First-principles data

Q: What does HSE06 (partly with r²SCAN force constants) + T-matrix and Boltzmann transport give for an interstitial H atom (H$_{\mathrm{i}}$) in MgO (defects of charge +1, ignoring scattering from mobile carriers) (remark: the same calculation in r2SCAN missed its lab check on dopants that give free carriers; the defect's scattering is probably a little low)?
A: The lattice thermal conductivity at 300 K (1e17 defects/cm³) is 54.8 W/(m K), the lattice thermal conductivity at 300 K (1e18 defects/cm³) is 54.7 W/(m K), the lattice thermal conductivity at 300 K (1e19 defects/cm³) is 53.2 W/(m K), the lattice thermal conductivity at 300 K (1e20 defects/cm³) is 43.7 W/(m K) and the lattice thermal conductivity at 300 K (1e21 defects/cm³) is 22.1 W/(m K).

Task: estimate the hybrid DFT (HSE06) result for Pca2₁ ZrO$_{2}$ with 12.5% Sc on cation sites and 6.25% F on anion sites (zero external stress, random alloy modelled by one Zr$_{28}$Sc$_{4}$O$_{60}$F$_{4}$ SQS) (remark: not checked against measurements).
Answer: mean optical permittivity 4.50